DFT results

NiSi (space group Pnma), He trapped at a vacancy of Si, He next to 6 Ni and 4 Si / RPBE on rescaled r²SCAN geometries (remark: not checked against measurements) / interstitial He–vacancy binding energy without zero-point correction (positive = attractive): 2.28 eV / vacancy trap binding energy for the helium interstitial (attraction positive, r2SCAN ZPVE included): 2.33 eV